Simulation summary

Within PBE+U, triclinic KCoSi3O8 in P-1, no. 2 is found to have a largest spin moment on one atom of 3.090 μB.